- 4H-CSi (P63mc), complex of a vanadium substitutional on Si and a C-site vacancy, 4H polytype, charge +2, spin 1/2, on the hexagonal site of C and the quasi-cubic site of Si, about Cs symmetry, nucleus: C with 3 Si at 1.89 to 1.90 Å and 1 V at 2.06 Å, 2.06 Å from the atom with the most spin: HSE06 smallest-magnitude principal value of the ¹³C hyperfine tensor -21.1 MHz, principal ¹³C hyperfine coupling constant of intermediate magnitude -25.8 MHz, A(¹³C) principal value (largest in magnitude) -26.0 MHz, part of the ¹³C hyperfine constant a_iso due to core-electron spin polarization 3.26 MHz
- C (Fd-3m), Cd_C defect, charge +1, spin 3/2, about Td symmetry, nucleus: C with 4 C at 1.49 to 1.56 Å, 1.49 Å from the atom with the most spin, mean of 12 alike: HSE06 smallest-magnitude principal value of the ¹³C hyperfine tensor -4.14 MHz, principal ¹³C hyperfine coupling constant of intermediate magnitude -6.04 MHz, A(¹³C) principal value (largest in magnitude) -6.95 MHz, part of the ¹³C hyperfine constant a_iso due to core-electron spin polarization -0.03 MHz